DFT results

Compound	Symmetry	Method	Calculated band gap Eg [eV]
PbLa3O6	R-3, No. 148	DFT-HSE06	2.93